Formula	System	Theory	Remark	Result
adsorbed NH2 layer on Si-terminated h-MoSi2(10-11)	A = 1.07 nm²	r2SCAN+rVV10//rev-vdW-DF2	not checked against measurements	mean formation energy per adsorbate (0.9 per nm², against NH3(g) and H2(g)) -1.40 eV; mean formation energy per adsorbate (3.7 per nm², against NH3(g) and H2(g)) -1.12 eV
α-quartz SiO2(0001) with 9.7 geminal silanols per nm²	ordered monolayer of the aminosilane C15H35NSi (O-H* + R-SiMe2(NMe2) → O-SiMe2R* + HNMe2, R = undecyl), 3.25 molecules per nm², 2 per cell	r2SCAN+rVV10 on rev-vdW-DF2 geometries	this kind of calculation missed its lab check; such changes were mostly too negative	change in work function on coating (the step in the vacuum level, with no band bending) -1.32 eV
amorphous indium gallium zinc oxide with an atomic ratio of In:Ga:Zn = 3:1:2	Ga atom (neighbours O at 1.94, 1.99, 1.99, 2.11 and 2.13 Å; H at 1.71 Å; nearest metal Ga at 2.87 Å; 1.71 Å from the defect) at an O vacancy holding two H (charge 0; as two H on metals; the missing O was bonded to 2 In and 1 Ga; nearest metals In at 1.8 Å, Ga at 2.1 Å, In at 2.4 Å, Ga at 3.1 Å and Zn at 3.4 Å)	HSE06 ΔSCF on r2SCAN geometries	not checked against measurements; a learned potential made the glass; includes a lasting rearrangement of the glass	core-level Ga 2p binding-energy shift (relative to its element's mean in the defect-free film) -0.23 eV
gas-phase reaction SiEt4 → SiEt3 + Et	-	ωB97M(2)//PBE0-D3(BJ)	-	bond dissociation enthalpy at 298 K 374.9 kJ/mol
reaction TaCp(CO)3* → TaCp(CO)2* + CO* on Al-terminated Al3Ta(110)	-	RPBE//rev-vdW-DF2	this method puts whole depositions too far uphill	reaction energy (each species adsorbed separately) -0.27 eV
aqueous Ge(OH)3-OSiH3 + HF reaction (Ge–O cleavage, SiGe oxide cluster model)	with 3 extra explicit water molecules and 1 M etchant, via an associative route	ωB97M-V/SMD//B3LYP-D4	this method missed its lab check	electronic energy of the reactant complex relative to the separated reactants -37.1 kJ/mol; electronic energy of the first transition state relative to the separated reactants (Ge-F forms and 2 H transfers) -29.3 kJ/mol; electronic energy of the first intermediate relative to the separated reactants (adduct) -55.0 kJ/mol; electronic energy of the second transition state relative to the separated reactants (H transfer) -40.7 kJ/mol; electronic energy of the second intermediate relative to the separated reactants (adduct) -45.6 kJ/mol; electronic energy of the third transition state relative to the separated reactants (Ge-O breaks) -37.4 kJ/mol
gas-phase ion-pair formation e⁻ + Ru(acac)(cod) → Ru(cod)⁺ + acac⁻ + e⁻	acac: acetylacetonato, cod: 1,5-cyclooctadiene	ωB97M-V//ωB97X-D3(BJ)	not checked against measurements	thermochemical threshold energy at 0 K 7.62 eV
bare Ru(0001)	reaction AlMe2(OiPr) → AlMe(OiPr)* + Me* (AlMe2(OiPr) = isopropoxodimethylaluminium) at a full inhibitor layer of (dimethylamino)trimethylsilane (bound by SiMe3(NMe2) → SiC5H14N* + ½ H2; 1.9 per nm²), 1.57 nm² cell	rev-vdW-DF2//r2SCAN+rVV10	not checked against measurements; the inhibitors move aside, over an unknown barrier	reaction energy (from the separated reactants to the adsorbed products) -1.07 eV